Simulation summary

When CaCu2Ga4Y [Amm2] is calculated with PET-OMat-S (machine-learned potential) (remark: without LO-TO splitting), the highest zone-center phonon is 214 cm⁻¹.
We ran rVV10 on ClFILa [R3m] (biaxially strained by +1.5% in the (0001) plane, cell otherwise fixed) (remark: without LO-TO splitting) and found that its highest zone-center phonon is 274 cm⁻¹.
When rock-salt titanium(III) nitride [Fm-3m] (+2% (111) biaxial strain) is calculated with LDA (remark: without LO-TO splitting), the highest zone-center phonon is 531 cm⁻¹.
When Ag2MgSnTe4 [I-4] (+2.4% uniaxial deformation along [100]) is calculated with r2SCAN (remark: without LO-TO splitting), the highest zone-center phonon is 248 cm⁻¹.
When Br6CsHgIn [P312] is calculated with r2SCAN (remark: without LO-TO splitting), the highest zone-center phonon is 181 cm⁻¹.
When ZrIrCu [Cmcm] (at 15 GPa) is calculated with HSE06 (remark: without LO-TO splitting), the highest zone-center phonon is 267 cm⁻¹.
When Sc4O4I3Br [Cm] is calculated with SevenNet-0+D3(BJ) (machine-learned potential) (remark: without LO-TO splitting), the highest zone-center phonon is 511 cm⁻¹.
When Ir2Hg5 [C2/m] (on the lattice of Ir2Ag5) is calculated with r2SCAN (remark: without LO-TO splitting), the highest zone-center phonon is 158 cm⁻¹.